We ran r2SCAN+U on hexagonal cerous oxide and found that its maximum local spin magnetic moment μ_spin within a sphere is 0.92 Bohr magnetons.